DFT results

When a substitutional mercury impurity at the hafnium site in monoclinic hafnium(IV) oxide in P21/c (ground-state configuration in each charge state) is calculated with HSE06 hybrid DFT (remark: the supercell may bias an open shell's anisotropy; not checked against measurements), the transition level above the valence band top at a hydrostatic volume change of -1.5% (-1/-2) is 1.467 eV, the transition level above the valence band top at -2% biaxial strain in the (001) plane (-1/-2) is 1.585 eV, the transition level above the valence band top at -1% strain under uniaxial stress along [100] (-1/-2) is 1.452 eV and the transition level above the valence band top at +1% strain under uniaxial stress along [100] (-1/-2) is 1.390 eV. We ran HSE06 hybrid DFT on substitutional carbon paired with substitutional indium in diamond cubic elemental silicon in Fd-3m (ground-state configuration in each charge state) and found that its transition level above the valence band top at a hydrostatic volume change of -1.5% (0/-1) is 0.080 eV, its transition level above the valence band top at a hydrostatic volume change of +1.5% (0/-1) is 0.092 eV, its transition level above the valence band top at -2% biaxial strain in the (001) plane in the most favourable orientation (0/-1) is 0.078 eV, its transition level above the valence band top at +2% biaxial strain in the (001) plane in the most favourable orientation (0/-1) is 0.005 eV, its transition level above the valence band top at -1% strain under uniaxial stress along [110] in the most favourable orientation (0/-1) is 0.071 eV and its transition level above the valence band top at +1% strain under uniaxial stress along [110] in the most favourable orientation (0/-1) is 0.069 eV. We ran HSE06 hybrid DFT on interstitial Fe in 4H-SiC in P63mc (in its lowest form at each charge) (remark: not checked against measurements) and found that its transition level above the valence band top at a hydrostatic volume change of -1.5% (+2/+1) is 1.025 eV, its transition level above the valence band top at a hydrostatic volume change of +1.5% (+2/+1) is 0.839 eV, its transition level above the valence band top at -2% biaxial strain in the (001) plane (+2/+1) is 1.046 eV, its transition level above the valence band top at +2% biaxial strain in the (001) plane (+2/+1) is 0.646 eV, its transition level above the valence band top at -1% strain under uniaxial stress along [100] (+2/+1) is 0.900 eV and its transition level above the valence band top at +1% strain under uniaxial stress along [100] (+2/+1) is 0.855 eV.